Computed values

GGA-PBEsol predicts that Hf6MoWCo4 (I4/mmm, no. 139) (on the lattice of Al6MoWCo4) has a density of states within about 0.4 eV of the Fermi energy of 0.839 states/eV per atom.
GGA-PBEsol gives BaHfAs2 (R-3m, no. 166) a cell volume per atom of 26 A^3/atom.
rev-vdW-DF2 gives Ta3Ru4Cu (Pmmm) (+3% uniaxial strain along [001]) a density of states within about 0.2 eV of the Fermi energy of 0.356 states/eV per atom.
PBEsol+DMFT predicts that Mn (R-3m, no. 166) (-1% biaxial strain in the (0001) plane) has a long-time d-shell moment in the paramagnet (maximum over sites) of 0.477 Bohr magnetons, a largest instantaneous d-shell moment m_inst of 2.066 Bohr magnetons and a quasi-particle mass in units of the bare band mass of 1.575.
MACE-MPA-0 (machine-learned potential) predicts that InGa3P2As2 (R3m, no. 160) (remark: without LO-TO splitting) has a top zone-centre optical mode of 343 cm-1.
r2SCAN+D3(BJ) gives InB3N4 (P-4m2) a calculated band gap of 1.9 eV.
r²SCAN predicts that LuSc2AlO6 (R3, no. 146) has a cell volume per atom of 11 A^3/atom.
r²SCAN predicts that Li2MgHgAs2 (P-4m2, no. 115) has a lattice constant a of 4.415 Å, a lattice parameter c of 6.203 Å, a crystal density of 5.338 g/cm³ and an average nearest-neighbour interatomic distance of 2.684 Å.